Calculated properties

DFT (r2SCAN) run on cubic Ca3MgSr (space group No. 221) finished: states at the Fermi level per eV per atom of its element (Sr 4d) = 1.18, states at the Fermi level per eV per atom of its element (Ca 3d) = 0.70